Simulation summary

We ran r2SCAN+rVV10 on isolated Nb(ads) at step B (triangular microfacet) of Al(111) (remark: the adatom is metastable, as it's lower once it enters or rearranges the surface; the adatom is partly embedded, or the surface buckles under it) and found that its distance to the nearest Al atom (at the step's foot) is 2.59 Å and its magnitude of its Hirshfeld spin moment (at the step's foot) is 0.00 μB.